At the PET-OMat-S (machine-learned potential) level, tetragonal perovskite NbKO3 (under biaxial strain of -2.4% in the (001) plane, other dimensions fixed) shows a strain energy per atom of 20.58 meV/atom and a ⟨σ∥⟩ (tension positive) of -10.54 GPa.
According to GFN1-xTB (tight binding), Al5PAs4 (I-4) (-3% (001) biaxial strain) has a strain energy per atom of 11.19 meV/atom and a ⟨σ∥⟩ (tension positive) of -2.905 GPa.
According to revPBE, rock salt LaAs (+4.5% (001) biaxial strain) has a strain energy per atom of 49.29 meV/atom and a ⟨σ∥⟩ (tension positive) of 5.185 GPa.
According to PBEsol, ZnGa6SiN8 (P-42m) (+1.2% shear strain between [110] and [001]) has a strain energy per atom of 0.747 meV/atom and a τ of 1.794 GPa.